Computed values

r2SCAN gives Ti<sub>5</sub>NbPd<sub>4</sub> (space group P4/mmm, #123) a net moment of 0.00 μB per atom.
r2SCAN gives Li4InOsO6 (space group C2) an electrons per atom (filled shells, O 2p) of 5.1 and a band centre from the valence band top (filled shells, O 2p) of -3.35 eV.
r2SCAN predicts that ScPtCu (space group Cmcm, #63) has a quadrupole coupling size (Cu) of 7.58 MHz and a highest NQR line (Cu) of 3.81 MHz.
r2SCAN+U gives Li<sub>6</sub>NiO<sub>4</sub> (space group Pmmn, #59) a hole mass (along b) of 2.1 m_e, a hole mass (along a) of 22 m_e and a hole mass (along c) of 33 m_e.
r2SCAN gives Y<sub>4</sub>Ru<sub>3</sub>Pt (space group P4/mmm, #123) an interband ε2 (3 eV) of 9.9 and an interband ε2 (5 eV) of 9.2.
r2SCAN predicts that Cs<sub>2</sub>SrV<sub>4</sub>O<sub>12</sub> (space group P4/mmm, #123) has an electron density of states mass of 2.8 m_e, an effective density of conduction states at 300 K of 1.2e+20 per cm³, a distance to the next conduction band of 0.05 eV, a hole mass of 3.6 m_e, a hole density of states mass of 3.5 m_e and an effective density of valence states at 300 K of 1.6e+20 per cm³.
r2SCAN+rVV10 predicts that HfNbS<sub>4</sub> (space group P2/m, #10) has a volume of 21.3 Å³ per atom.
r2SCAN+U predicts that BaZnCo<sub>2</sub>F<sub>8</sub> (space group P-1, #2) has a Neel temperature of 5.7 K, a mean field temperature of 15 K, a Curie Weiss temperature of 4.8 K, a magnon bandwidth of 4.5 meV, a fastest magnon speed of 0.57 km/s and a slowest magnon speed of 0.18 km/s.
r2SCAN predicts that CaCu<sub>2</sub>Zn<sub>3</sub> (space group P6/mmm, #191) has a quadrupole coupling size (Cu) of 6.27 MHz, a highest NQR line (Cu) of 3.13 MHz, a field gradient Vzz (Zn) of 5.14 ×10²¹ V/m², a field gradient's asymmetry (Zn) of 0.47, a quadrupole coupling size (Zn) of 15.2 MHz and a highest NQR line (Zn) of 4.38 MHz.
r2SCAN predicts that RhSi<sub>4</sub> (space group P3<sub>1</sub>21, #152) has a plasma frequency of 2.25 eV, a rms Fermi velocity of 2.98 ×10⁵ m/s, a resistivity times mean free path of 32.5 ×10⁻¹⁶ Ω m², a lowest plasma frequency of 2.22 eV, a highest plasma frequency of 2.30 eV and a resistivity times mean free path along best axis of 32.4 ×10⁻¹⁶ Ω m².
r2SCAN gives PbLa<sub>3</sub>VO<sub>8</sub> (space group Cmcm, #63) an elastic constant (C11) of 189 GPa, an elastic constant (C12) of 51.4 GPa, an elastic constant (C13) of 76.8 GPa, an elastic constant (C22) of 138 GPa, an elastic constant (C23) of 63.7 GPa and an elastic constant (C33) of 178 GPa.
r2SCAN gives Pu<sub>3</sub>Co (space group Cmcm, #63) a states at Fermi level with spin-orbit coupling of 1.69 per eV per atom.